According to PBEsol, Ta3SbO10 (Pmm2) (-1.2% uniaxial strain along [001]) has an electron effective mass of 0.61 electron masses. According to PBEsol, MgO (Fm-3m) has a bulk modulus of 161 GPa. Measurements on it find a bulk modulus of 160 GPa (periclase, isothermal). At the r²SCAN level, orthorhombic InGa2As2Sb (Imm2, orthorhombic) (+1% equibiaxial strain in (001)) shows an energy relative to the unstrained cell of 1.529 meV/atom and a mean in-plane stress, positive in tension of 0.912 GPa. According to PBEsol, cubic ZnTe (F-43m, cubic) has a bulk modulus of 50 GPa. Measurements on it find a bulk modulus of 51 GPa (cubic ZnS type, mean cation polyhedral modulus, equals crystal's by symmetry). At the PBEsol level, trigonal Ga3SbAs2 (P3m1, trigonal) shows a shear modulus (Hill average) of 34.91 GPa, a Young's modulus (Hill average) of 87.98 GPa, an elastic constant C11 of 110.2 GPa, an elastic constant C12 of 40.72 GPa, an elastic constant C13 of 30.56 GPa and an elastic constant C33 of 126.5 GPa. According to PBE+D4+SOC, tetragonal ordered Cd0.5Zn0.5Te (P-4m2, tetragonal) has a volume of 31.3 Å³ per atom. At the SevenNet-l3i5 (machine-learned potential) level, trigonal ordered AlAs0.5Sb0.5 (P3m1, trigonal) shows a lowest optical phonon at the zone centre (negative if imaginary) of 65.36 cm⁻¹. At the PET-OMat-S (machine-learned potential) level, VWO5 (I4mm) (remark: without LO-TO splitting) shows a highest zone-center phonon of 949 cm⁻¹. At the LDA level, MgZn5Se6 (P3m1) (+1.6% biaxial strain in the (10-10) plane, other dimensions held) shows a mean distance to the nearest neighbour of 2.451 Å, a shortest distance from Se to its first shell of neighbours of 2.442 Å and a longest distance from Se to its first shell of neighbours of 2.599 Å. According to PET-OMat-S (machine-learned potential), MgAg2 (Cmcm) has a volume of 18.2 Å³ per atom. At the PBEsol level, orthorhombic FeCoNi (Imm2, orthorhombic) (ε_[100] = -1%, uniaxial) shows a calculated band gap of 0.00 eV. At the PBE+D3(BJ) level, hexagonal AlB3As4 (P-6m2, hexagonal) shows a volume of 19.8 Å³ per atom.